Crystal  Symmetry  Method  Net moment [μB per atom]
FeRhPd  P4/nmm  DFT (LDA)  1.00